Calculated properties

| Formula | Space group | Case | Functional | Remark | Result |
|---|---|---|---|---|---|
| PtPd3Ni4 | I4/mmm | (001)-plane biaxial strain: +1.5% | GGA-PBEsol | - | unit-cell parameter a 3.828 angstrom; unit cell dimension c 13.94 angstrom; mass per unit volume 12.18 g cm⁻³; average nearest-neighbor distance ⟨dNN⟩ 2.587 angstrom; min. Pd–1NN distance 2.586 angstrom; d_max from Pd to its first coordination shell 2.706 angstrom |
| C26H10F4S4 | P2_1/c | - | r2SCAN+D3(BJ) | doubtful: two programs disagree under rVV10 | unit-cell parameter a 3.799 angstrom |
| HfTiNbSn | P4mm | (001)-plane biaxial strain: -1.6% | r²SCAN | - | unit-cell parameter a 3.458 angstrom; unit cell dimension c 6.417 angstrom; mass per unit volume 9.475 g cm⁻³; average nearest-neighbor distance ⟨dNN⟩ 2.877 angstrom; min. Sn–1NN distance 2.924 angstrom; d_max from Sn to its first coordination shell 3.458 angstrom |
| IrNiSi | P4/nmm | pressurized to 3 GPa | r²SCAN | - | unit-cell parameter a 3.496 angstrom; unit cell dimension c 5.964 angstrom; mass per unit volume 12.71 g cm⁻³; average nearest-neighbor distance ⟨dNN⟩ 2.322 angstrom; min. Ni–1NN distance 2.312 angstrom; d_max from Ni to its first coordination shell 2.739 angstrom |